DFT results

gaseous In(CH2tBu)Cl2⁺, doublet, cation of: dichloro(neopentyl)indium
functional: ωB97X-D3(BJ)
remark: the ion is at best metastable
zero-point energy: 4.101 eV

free-standing (-101) slab of monoclinic (P21/c) Hf0.5Zr0.5O2 with 8 cation layers, interleaved Hf and Zr planes, top and bottom surfaces each with 1 NH3 adsorbed per 35 Å² cell
functional: r2SCAN+rVV10
remark: not checked against measurements; sensitive to the arrangement of H
magnitude of the difference between its faces' vacuum levels: 0.00 eV
change in ionisation energy from the bare film (from the bulk band edge, mean of both faces): -2.22 eV

TaBr5 + SiHCl3 → Ta(SiCl3)Br4 + HBr (silylation, gas phase)
functional: ωB97M-V//ωB97X-D3(BJ)
remark: not checked against measurements
reaction enthalpy at 298 K: 108.8 kJ/mol
Gibbs energy of reaction at 100 °C and 1 bar: 116.4 kJ/mol
Gibbs energy of reaction at 200 °C and 1 bar: 119.0 kJ/mol
Gibbs energy of reaction at 300 °C and 1 bar: 121.6 kJ/mol
Gibbs energy of reaction at 400 °C and 1 bar: 124.2 kJ/mol

hydroxylated monoclinic HfO2(-111), with 2.3 terminal OH and 2.3 bridging OH per nm², Zr atom (in Cl3Zr; bonded to 3 Cl, and to 3 O of the surface) of the adsorbed product of the step O-H* + ZrCl4 → O-ZrCl3* + HCl, coverage 0.76 per nm²
functional: HSE06 ΔSCF on r2SCAN+rVV10 geometries
remark: its lab check passed, but had no case like this; its calibration, in a metal, may not carry over; the product may have lower forms; less sure for a transition metal in a compound
core-level Zr 3d5/2 binding energy (from the vacuum level of the adsorbate-free surface, calibrated to one measured line): 187.27 eV